Computed values

amorphous indium zinc oxide with an atomic In:Zn ratio of 2:1, 12 O atoms (those within 4 Å of the defect) at an O vacancy holding one H (charge -1; as H on metal; the missing O was bonded to 3 In; nearest metals In at 1.8 Å, In at 2.0 Å, In at 3.0 Å, In at 3.5 Å and Zn at 3.5 Å) | r²SCAN (remark: not checked against measurements; a learned potential made the glass; it may ionize in a larger cell; metals trap two of the electrons, and in HSE06 such forms are almost never as stable as charge +1; includes a lasting rearrangement of the glass; without the cell's charged background, about 0.2 eV higher per unit of positive charge) | mean initial-state O 1s binding-energy shift (relative to the same atoms without the defect) -0.22 eV
protolytic elimination of CH3OH from Si(OCH3)4 + HCOOH to form Si(OCH3)3(OCHO) in the gas phase | ωB97M-V//ωB97X-D3(BJ) (remark: this method missed its lab check on activation energies) | activation enthalpy at 298 K (from separated reactants, singlet path) 29.5 kJ/mol